Calculated properties

formula & system & method & remark & 0 K thermochemical limit for the reaction [eV] \\
\hline
gas-phase dissociative ionization e⁻ + MoO2H(iPr-amd) → Mo(O)H(iPr-amd)⁺ + O + 2 e⁻ & iPr-amd: N,N'-diisopropylacetamidinato & r2SCAN-D4//ωB97X-D3(BJ) & not checked against measurements & 12.90 \\
gas-phase dissociative electron attachment e⁻ + Y(NH2)(OEt)2 → Y(OEt)2⁻ + NH2 & - & PBE0-D3(BJ)//ωB97X-D3(BJ) & not checked against measurements & 3.16 \\
gas-phase DEA of Nb(tBu)Cl₄ yielding NbCl₄⁻ and a neutral tBu radical & - & ωB97M-V//ωB97X-D3(BJ) & not checked against measurements & -1.58 \\
gas-phase dissociative ionization e⁻ + Sn(NMe2)2 → Sn(NMe2) + NMe2⁺ (rearranged) + 2 e⁻ & - & CCSD(T)//ωB97X-D3(BJ) & not checked against measurements & 8.35 \\
gas-phase ion-pair formation e⁻ + SnCl3(hfac) → SnCl2(hfac)⁺ + Cl⁻ + e⁻ & hfac: hexafluoroacetylacetonato & B2GP-PLYP-D3(BJ)//ωB97X-D3(BJ) & not checked against measurements & 7.37 \\
gas-phase ion-pair formation e⁻ + Sc(OH)(OiPr)2 → Sc(OiPr)2⁺ + OH⁻ + e⁻ & - & r2SCAN-D4//ωB97X-D3(BJ) & not checked against measurements & 9.08 \\
the gas-phase dissociative ionization e⁻ + AlH(NiPr2) → AlH + NiPr2⁺ (rearranged) + 2 e⁻ & - & CCSD(T)//ωB97X-D3(BJ) & not checked against measurements & 7.11 \\
gas-phase dissociative electron attachment e⁻ + S(OH)(OtBu) → S(OtBu) + OH⁻ & - & CCSD(T)//ωB97X-D3(BJ) & not checked against measurements & 1.30 \\
the gas-phase dissociative electron attachment e⁻ + Zr(SiH3)(NMe2)3 → Zr(NMe2)3⁻ + SiH3 & - & ωB97M-V//ωB97X-D3(BJ) & not checked against measurements & 2.84 \\
gas-phase dissociative ionization e⁻ + RuH(iPr-amd)(CO)2 → RuH(iPr-amd)(CO)⁺ + CO + 2 e⁻ & iPr-amd: N,N'-diisopropylacetamidinato & PBE0-D3(BJ)//ωB97X-D3(BJ) & not checked against measurements & 8.91 \\
gas-phase dissociative ionization e⁻ + Sb(NMe2)3 → Sb(NMe2)2 + NMe2⁺ (rearranged) + 2 e⁻ & - & B2GP-PLYP-D3(BJ)//ωB97X-D3(BJ) & not checked against measurements & 8.09 \\
gas-phase dissociative electron attachment e⁻ + MnCp(CO)(CNMe) → MnCp(CO)⁻ + CNMe & CNMe: methyl isocyanide & B2GP-PLYP-D3(BJ)//ωB97X-D3(BJ) & not checked against measurements; a ground state's spin is unsure; spin-contaminated & 0.80 \\
the gas-phase dissociative ionization e⁻ + TiCp(NMe2)3 → TiCp(NMe2)2 + NMe2⁺ (rearranged) + 2 e⁻ & - & B2GP-PLYP-D3(BJ)//ωB97X-D3(BJ) & not checked against measurements & 8.81 \\